Pb2MnWO6 in Fm-3m, no. 225; r2SCAN+U (remark: with spin-orbit coupling); ΔE vs. competing phases: 53 meV atom⁻¹